Formula & Symmetry & System & Method & Remark & Electron work function [eV] \\
\hline
HfZrTiS6 & - & Cl substituting for S (next to 2 Hf and 1 Zr) in a sheet, 8.33% Cl & r2SCAN+rVV10 & doubtful & 5.35 \\
ZnRh$_{5}$ & No. 123 & (1 0 1) face, d$_{slab}$ = 13.1 Å & DFT-PBEsol & - & 4.73 \\
Ca2Au6Sb & - & (10-10) film, about 11 Å thick (on the ordered crystal's own axes), with Pt for the outermost Au & rMS-RPBEl & - & 3.84 \\
Pt8PdAl2 & C2/m & (100) surface, 13.3 Å film & optB88-vdW & - & 4.98 \\
Bi$_{2}$STeI$_{2}$ & - & selenium substitutional on iodine (site 2 of 2) in a sheet, on 1 of 12 sublattice sites & DFT-HSE06 & doubtful & 6.54 \\
VNbS$_{5}$ & No. 11 & free-standing 2D crystal, 1 layer thick & DFT (LDA) & - & 4.99 \\
CoRhSrSi$_{2}$ & No. 119 & (1 0 0) face, d$_{slab}$ = 8.0 Å & DFT-r2SCAN & - & 3.88 \\
Cu5Al & - & (10-10) film, about 8 Å thick ({11-20} on the underlying hexagonal axes), with Ru for the outermost Cu & SOGGA & - & 4.83 \\
ZnCuPd$_{3}$ & No. 63 & (1 1 0) face, d$_{slab}$ = 7.9 Å & DFT-PBEsol & - & 4.80 \\
Ga$_{2}$PtMgSr & No. 44 & (1 0 0) face, d$_{slab}$ = 4.4 Å & DFT-r2SCAN & - & 2.78 \\
AuPd2InSn2 & P-3m1 & (10-10) surface, 4.0 Å film & DFT-PBEsol & - & 4.34 \\
ZnNb$_{4}$Ti$_{4}$ & No. 139 & (1 0 0) face, d$_{slab}$ = 14.0 Å & r2SCAN+rVV10 & - & 3.65 \\
Au$_{4}$Ca$_{5}$Ge & No. 123 & (1 1 0) face, d$_{slab}$ = 10.0 Å & HISS & - & 2.96 \\
VZr$_{2}$Te$_{6}$ & - & free-standing 2D crystal & DFT-PBEsol & - & 4.91 \\
Au$_{2}$Zr & No. 139 & (1 0 0) face, d$_{slab}$ = 8.9 Å & DFT-HSE06 & - & 4.06 \\
Pd$_{6}$Ba$_{2}$GeAs & No. 166 & (11$\bar{2}$0) face, d$_{slab}$ = 6.7 Å & DFT-HSE06 & - & 3.74 \\
Ga$_{3}$Ti$_{2}$ & No. 83 & (1 0 0) face, d$_{slab}$ = 9.3 Å & r2SCAN+SOC & - & 4.08 \\
AlW$_{2}$ & - & (11$\bar{2}$0)-cut slab, slab thickness ca. 13 Å, Miller indices {110} referred to the underlying cubic lattice & DFT (LDA) & - & 5.11 \\
Al$_{2}$Ni$_{3}$ & No. 43 & (1 0 0) face, d$_{slab}$ = 4.2 Å & r2SCAN+rVV10 & - & 4.79 \\
Sc5GeSe5 & C2/m & (100) surface, 11.4 Å film & DFT-PBEsol & - & 3.89 \\
Cu$_{4}$PtCo & No. 164 & (11$\bar{2}$0) face, d$_{slab}$ = 7.8 Å & DFT-HSE06 & - & 4.37 \\
TaAs$_{2}$ & - & (101)-cut slab, thickness ≈ 10 Å, Ge substituted for the outermost As & DFT-PBEsol & - & 4.67 \\
Hf3ZrIn3 & P63/m & (0001) surface, 7.5 Å film & DFT-PBEsol & - & 4.27 \\
Ga$_{2}$CuPt$_{4}$La & No. 166 & (11$\bar{2}$0) face, d$_{slab}$ = 4.2 Å & rev-vdW-DF2 & - & 4.77 \\
MgScCu2 & Fm-3m & (110) surface, 4.5 Å film & DFT-HSE06 & - & 3.48 \\
Rh$_{3}$Nb$_{2}$Mg & No. 123 & (1 0 1) face, d$_{slab}$ = 11.2 Å & DFT-HSE06 & - & 3.98 \\
Zn$_{2}$AgSc & No. 216 & (1 1 0) face, d$_{slab}$ = 9.0 Å & r2SCAN+SOC & - & 4.14 \\
InAu & - & (001)-cut slab, ~13 Å thick & DFT (LDA) & - & 4.70 \\
Ga$_{3}$InLa$_{4}$ & No. 166 & (11$\bar{2}$0) face, d$_{slab}$ = 5.3 Å & DFT-r2SCAN & doubtful: the cells may differ in a second way, such as a distortion that only some of them made, so their differences needn't come from the stated change & 2.88 \\
Cu$_{2}$Co$_{5}$ & No. 71 & (1 0 0) face, d$_{slab}$ = 6.2 Å & AM05 & - & 4.23 \\
C54 Al$_{2}$Ru & - & (0 0 1) face, d$_{slab}$ = 8.8 Å & DFT-HSE06 & doubtful & 4.48 \\
Al$_{2}$Co$_{3}$Ti & No. 123 & (1 1 0) face, d$_{slab}$ = 8.2 Å & DFT-PBEsol & - & 4.72 \\